compound & space group & system & functional & remark & ionization energy [eV] \\
\hline
(010)-oriented Ga$_5$PAs$_3$Sb surface & Cm & film thickness 8.1 Å & DFT (PBEsol) & - & 4.9 \\
(001)-oriented lithium yttrium tetrafluoride surface & I4$_1$/a & film thickness 13.3 Å & HSE06 hybrid DFT & - & 10.3 \\
Pb3S2Se & Immm & (100) surface, 8.4 Å film & DFT-LDA & - & 4.9 \\
W$_2$Mo$_3$S$_2$Se$_8$ & - & nanosheet & DFT (PBEsol) & - & 5.4 \\
GeBi$_2$Se$_4$ & R3m & nanosheet, thickness 1 layer & DFT-LDA & doubtful & 5.0 \\
RbLiBr2 & Immm & (100) surface, 6.4 Å film & PBEsol+D3 & - & 5.7 \\
Sn2GeSe6 & C2/m & sheet, 1 layer & PBEsol+D3 & - & 5.7 \\
(010)-oriented HgZn$_2$Se$_3$ surface & Cc & film thickness 12.3 Å & HSE03 & - & 6.0 \\
GaAlSe$_3$ & - & neutral point defect V$_{\mathrm{Se}}$ (next to 2 Al and 1 Ga) in a sheet, calculated in a cell of 60 atoms & HSE06 hybrid DFT & doubtful & 6.1 \\
Cs2AgAuCl2Br4 & I4/mmm & (100) surface, 11.3 Å film & DFT (PBEsol) & - & 6.1 \\
(110)-oriented AuBiO$_2$ surface & P2$_1$/m & film thickness 9.2 Å & r2SCAN meta-GGA & - & 5.9 \\
In2Ga2BAs5 & R3m & (11-20) surface, 6.0 Å film & DFT-LDA & - & 4.7 \\